Computed values

Crystal	Space group	Method	Result
In2P4SnZn	I-42m	r²SCAN+rVV10	computed Kane energy of the transition across the least direct gap 7.95 eV
C5Hf6	C2/m	DFT (r2SCAN)	phonon-limited resistivity at 300 K along the best direction in r2SCAN 14.80 μΩ cm; product of density and phonon-limited resistivity at 300 K 215.7 μΩ cm g/cm³
Ga4Sb2SeSn	I-4	r²SCAN+rVV10	density 5.42 g/cm³; energy above competing phases 58 meV/atom; cohesive energy 3.18 eV/atom
GaS4Y5	I4/m	DFT (r2SCAN)	density 4.82 g/cm³; energy above competing phases -2 meV/atom; cohesive energy 5.52 eV/atom; states at Fermi level 0.29 per eV per atom
AlGeSe3	P-31m	r²SCAN+D4	formation energy -0.62 eV/atom
YRhAl	Pnma	phonons alone in r²SCAN, at 300 K	mean free path of electrons at 300 K in r2SCAN, with any correction for spin-orbit coupling 4.3 nm; phonon-limited resistivity at 300 K in r2SCAN, with any correction for spin-orbit coupling 45.39 μΩ cm
schafarzikite-type MgO4Sb2	-	phonons at Γ and the response to a field (r²SCAN)	static permittivity, as AMSET was given it 9.1; polar phonon's effective energy 51 meV
BeMgP4Sn2	I-4	hybrid DFT (HSE06)	least vertical distance from the electrons' band to the next, near its edge, in HSE06, up to 5 eV 0.04 eV